DFT results

CH₂CC/NiAl(100) (Al-terminated) / RPBE//rev-vdW-DF2 (remark: the same calculation in rev-vdW-DF2 missed its lab check) / ΔE_f [CH₄(g)/H₂(g) reference] 4.06 eV
a-InGaZnO (In:Ga:Zn = 4:1:1), In atom (bonded to 6 O; 2.67 Å from the defect) at interstitial H (charge -1; as a hydroxyl; nearest metals In at 2.5 Å, In at 2.7 Å, In at 2.8 Å, In at 3.2 Å and In at 3.3 Å) / LAK on r2SCAN geometries (remark: such values missed their lab check, which had only other elements; a learned potential made the glass; metals trap two of the electrons, and in HSE06 such forms are almost never as stable as charge +1; includes a lasting rearrangement of the glass) / ¹¹⁵In NQCC (C_Q) 100 MHz